Calculated properties

Crystal & Space group & Theory & Result \\
\hline
orthorhombic NPTh & #63 & HSE & density 8.31 g/cm^3 \\
antiperovskite Mn3NZn & - & r²SCAN & density 6.62 g/cm^3; energy above the convex hull of competing phases -34 meV per atom; cohesive energy 3.56 eV/atom; N(E_F) 0.37 per eV per atom \\